Compound; Symmetry; Case; Theory; Remark; Result
Ba4Zn2BiSb3; Cm; -; PBE; -; "mean distance from Bi to its 2 nearest neighbours 2.897 Å; mean distance from Sb to its 2 nearest neighbours 2.809 Å"
ScSbTe3; -; Pb substituting for Sc in a sheet, 1 in 4; MACE-MPA-0+D3(BJ) (machine-learned potential); -; substitution energy 2.35 eV
SnPb3TeSSe2; -; freestanding sheet; SCAN; doubtful: it includes the strain energy of another functional's geometry; energy of mixing from SnPb3S2Se2 and SnPb3Te2Se2 as such sheets -3.445 meV/atom
boron nitride (BN); P-6m2; freestanding sheet, 4-layer; PBE0; doubtful; ionization potential 7.02 eV